compound	space group	case	functional	result
InBi3S6	P21/m	no spin	r2SCAN+rVV10	ρ 6.12 g/cm^3; cohesive energy 3.39 eV atom⁻¹
Hf2CN4	P-3m1	Bi(Hf) center	r2SCAN, against HSE06's band edges	acceptor ionization energy ΔE_A from the valence band edge 0.80 eV; depth of the deepest CTL from the closest band edge 0.80 eV; defect emission peak energy 2.11 eV; classical barrier for nonradiative carrier capture 1.74 eV
Bi2PbTe4 (0001)	R-3m	-	HSE06, as a correction to r2SCAN+rVV10	HSE06 ionisation potential (IP) 5.09 eV; depth of the HSE06 conduction band edge below the vacuum level at the most stable surface 4.31 eV
dizirconium carbide (Zr2C)	P-3m1	(0001) slab	DFT (r2SCAN)	vacuum work function 3.73 eV
ThAsTe (001)	P4/nmm	-	DFT (r2SCAN)	surface energy 0.26 J/m^2
ScPd4Au3	I4/mmm	-	DFT (r2SCAN)	ρ 13.54 g/cm^3; energy relative to the most stable decomposition products 9 meV per atom; cohesive energy 4.35 eV atom⁻¹; density of states at the Fermi level 0.26 per eV per atom
MnHf	Fd-3m	-	DFT (r2SCAN)	ΔE_f -0.13 eV atom⁻¹
Mo4Lu2O15	P21/c	start: r²SCAN	G₀W₀@r2SCAN	smallest direct quasiparticle gap from G0W0 on top of r2SCAN 6.00 eV; difference between the direct and fundamental band gaps (G0W0 from r2SCAN) 0.10 eV
LaPdCu	P-62m	-	DFT (r2SCAN)	surface energy γ of the lowest-energy face in its most stable termination 1.01 J/m^2
Sn4Sc5	Pnma	-	DFT (r2SCAN)	atomic volume 23.7 A^3/atom
Pd2ZrSi2	I4/mmm	-	DFT (r2SCAN)	ΔE_f -0.81 eV atom⁻¹
Y3N2	C2/m	-	r2SCAN+rVV10	ΔE_f -1.58 eV atom⁻¹